{"formula": "SiGe", "sg": "P63/mmc", "xc": "PET-OMat-S (machine-learned potential)", "energy relative to the Cm structure [meV/atom]": 371.2}
{"formula": "AlBAs2", "sg": "C2/m, No. 12", "xc": "DFT-LDA", "density of states within about 0.2 eV of the Fermi level [states/eV per atom]": 0.112}
{"formula": "ordered Sn0.5Ge0.5S", "sg": "P4mm, No. 99", "xc": "rev-vdW-DF2", "remark": "doubtful: the gap is so narrow that the bands may be inverted", "electron effective mass [electron masses]": 0.30}
{"formula": "Ba2Ni3P4", "sg": "Ibam", "xc": "GGA-PBE", "formation energy [eV per atom]": -0.8}
{"formula": "AlAgCo2", "sg": "P-6m2, No. 187", "xc": "GGA-PBE", "formation energy [eV per atom]": 0.1}
{"formula": "ZnMn2Se4", "sg": "Fd-3m", "case": "+1.5% uniaxial strain along [001]", "xc": "PW91", "magnetic moment [μB per atom]": 1.1}
{"formula": "tungsten monocarbide (WC)", "sg": "P63mc, No. 186", "xc": "r²SCAN", "density of states within about 0.2 eV of the Fermi level [states/eV per atom]": 0.235}
{"formula": "SnSi2C3", "sg": "P63mc, No. 186", "xc": "PET-OMat-S (machine-learned potential)", "formation energy [eV per atom]": 0.2}